| formula | symmetry | method | result |
|---|---|---|---|
| Ir₂ZnS₄ | No. 227 | r2SCAN | magnetization M 0.00 μB/atom |
| TlCuS | Pnma | r2SCAN | volume per atom 21.4 Å3/atom |